DD-PBE0 on HSE06 geometries predicts that a pair made of a substitutional Sn atom and C at an interstitial site in Si (elemental silicon) (charge +1, spin 1/2, about Cs symmetry, nucleus: Si with 1 C at 1.78 Å and 3 Si at 2.31 to 2.65 Å, 1.78 Å from the atom with the most spin) (remark: sensitive to the k-mesh; rough, as it's sensitive to the k-mesh; the isotropic part lacks core polarization) has an isotropic hyperfine interaction with the ²⁹Si nucleus of 26.1 MHz and a ²⁹Si anisotropic HFCC A_aniso (A∥ = A_iso + 2A_aniso) of -0.62 MHz.